Simulation summary

Formula  Symmetry  System  Method  Remark  Result
interstitial O at the asymmetric 31° grain boundary (-5 -3 4)/(-3 2 1) in θ-CuAl2  -  site ranked 12 of 88 from the most stable by a learned potential, 0.91 solute atoms per nm²  RPBE  not checked against measurements  ΔE_seg relative to the lowest-energy bulk site in CuAl2 (negative values favor segregation) 0.19 eV
amorphous SiO2 after drying, with 1.4 free OH/nm² and exposed, strained Si centers  -  C atom (in C2H5; bonded to 2 H and C, and to Si of the surface) of reacted AlEt3 (split into C4H10Al (on O) and C2H5 (on Si)), surface coverage 0.69 nm⁻²  r²SCAN+rVV10  one small patch, and a learned potential made the glass; the surface is metastable, as it has a lower form; other products may be lower  C–H bond length 1.10 Å; d(C–C) 1.53 Å; adsorbate–surface C–Si bond length 1.84 Å; height relative to the topmost heavy atom of the surface before adsorption 0.1 Å
single gas-phase pair of neutral Ti and Pd atoms  -  lowest of the calculated electronic states  scalar-relativistic r²SCAN  -  gap from the lowest to the next electron configuration found with the atoms 1.1 Å apart 0.02 eV; gap from the lowest to the next electron configuration found with the atoms 1.2 Å apart 0.01 eV; gap from the lowest to the next electron configuration found with the atoms 1.3 Å apart 0.12 eV; gap from the lowest to the next electron configuration found with the atoms 1.4 Å apart 0.39 eV; gap from the lowest to the next electron configuration found with the atoms 1.5 Å apart 0.60 eV; gap from the lowest to the next electron configuration found with the atoms 1.6 Å apart 0.50 eV
(2×2)-O_hcp/Ru(0001) at θ_O = 0.25  -  surface Ru atom (bonded to O and 9 Ru, and to Ru of the adsorbate; 1.1 Å below the adsorbate-free surface's top heavy atom) beside the adsorbed product of the step RuCp2 → Ru(C5H5)* + C5H5*, surface coverage 0.99 nm⁻²  PBEsol ΔSCF on r²SCAN+rVV10 geometries  its lab check passed, but had no case like this; the product may have lower forms  Ru 3d5/2 core-level binding energy (CLBE, Fermi-level reference, aligned to one measured peak) 280.10 eV; Ru 3d5/2 binding energy shift relative to the substrate peak 0.11 eV
the aqueous cleavage of the Si-C bond of SiF3-CH3 (a cluster model of a low-k organosilicate) by OH⁻  -  4 further explicit waters, etchant at 1 mol/L, associative path  ωB97M-V/C-PCM//B3LYP-D4  this method missed its lab check  activation free energy at 25 °C (largest rise from the reactants or any earlier minimum) 136.8 kJ mol⁻¹; base-10 logarithm of the per-bond Eyring rate in s⁻¹ at 25 °C and an etchant concentration of 1 mol L⁻¹ -11.2
amorphous InGaZnO4 of low density (5.53 g/cm³)  -  O atom (bonded to 1 In, 1 Ga and 1 Zn; to 2 In and 1 Zn without the defect; 1.89 Å from the defect) at an O vacancy (charge +2; the missing O was bonded to 2 In, 1 Ga and 1 Zn; nearest metals Ga at 2.0 Å, Zn at 2.0 Å, In at 2.2 Å, In at 2.7 Å and In at 2.8 Å)  HSE06 on r²SCAN geometries  such values missed their lab check; a learned potential made the glass  ¹⁷O C_Q 5.63 MHz
CrB-type ZrAl  Cmcm, No. 63  -  r²SCAN+SOC  not checked against measurements  SF, summed over both spins 23.4 Å⁻²; average carrier speed at the Fermi level 5.34 ×10⁵ m/s; DOS at EF 0.585 states/(eV atom)
amorphous HfO2 with 6.7 OH/nm²  -  reaction C4H10O3P* + H2O → BuPO3H2 + OH* at a full inhibitor layer of butylphosphonic acid (bound by BuPO3H2 + OH* → PC4H10O3* + H2O; 3.3 per nm²), A = 1.19 nm² per cell  optB88-vdW//r²SCAN+rVV10  r2SCAN+rVV10 missed its lab check on layers' densities and losses; one patch of a glass that a learned potential made; the saddle may be that of another motion  apparent activation energy relative to the separated reactants 0.06 eV
organosilicate glass (SiCOH) with CH2 as a quarter of its bridges (modelled as Si32C16O48H32)  -  reaction Si-C + HCl → Si-Cl + H-C of one molecule with one Si-C bond, at one 1.85 Å bond picked as typical, with the attacked Si bonded to 2 O and 2 C, and the leaving C to 2 H and 2 Si at angles of 110°, 110° and 111° to the bond, in the product  r²SCAN+rVV10  the glass is a bond-switching model  Si–C distance (attacked atom to leaving atom) 3.67 Å; d(Si–Cl) between the attacked atom and the Cl from the molecule 2.04 Å; distance between the attacking molecule's chlorine and the transferring hydrogen 2.43 Å; distance d(C–H) between the leaving and transferred atoms 1.08 Å
free-standing slab model of the anatase (I41/amd) TiO2 (112) surface containing 6 cation layers  -  εxx = εyy = +2%, clean slab  HSE06 on r²SCAN+rVV10 geometries  not checked against measurements  specific surface energy (mean of both faces, relative to the equally strained crystal) 0.80 J m⁻²; absolute vacuum-level difference between the two surfaces 0.00 eV
N_O defect in a-Ga-Zn-O (Ga/Zn = 1/2)  -  at an O site with original bond lengths of 1.83 and 1.85 Å (Ga–O) and 1.99 Å (Zn–O)  HISS  a learned potential made the glass; not checked against measurements, and a related check on crystals missed; a single hole may be bound too weakly; one site in one model  effective electron correlation energy (U) 0.11 eV
α-aluminium oxide  -  aluminum–oxygen divacancy (V_Al–V_O), lowest formation energy configuration for each q  r2SCAN meta-GGA  the supercell may bias an open shell's anisotropy; not checked against measurements  minimum eigenvalue of the elastic dipole tensor P(q = +1), electron chemical potential at the VBM (positive for a defect that expands the host) 0.3 eV; elastic dipole tensor, middle principal component, q = +1, EF at VBM, positive if the defect expands the lattice 5.1 eV; elastic dipole tensor, max. principal value (q = +1, EF at VBM, > 0 for expansion) 11.4 eV